DFT results

formula, space group, system, theory, result
W2MoS2Se2Te2, P3m1, -, PBEsol+DMFT, largest long-lived d-shell local moment in the paramagnetic state 0.000 μB; maximum instantaneous local moment of a d shell 1.760 μB; m*/m_band 1.012
Hf4Fe3Co, Pmmm, -, PBEsol+DMFT, largest long-lived d-shell local moment in the paramagnetic state 0.437 μB; maximum instantaneous local moment of a d shell 1.654 μB; m*/m_band 1.527
MoFe2Pt3, P4/mmm, under biaxial strain of -2.4% in the (001) plane, PBEsol+DMFT, largest long-lived d-shell local moment in the paramagnetic state 2.431 μB; maximum instantaneous local moment of a d shell 2.714 μB
W2CoNiSi2, R-3m, -, PBEsol+DMFT, largest long-lived d-shell local moment in the paramagnetic state 0.124 μB; maximum instantaneous local moment of a d shell 1.366 μB; m*/m_band 1.121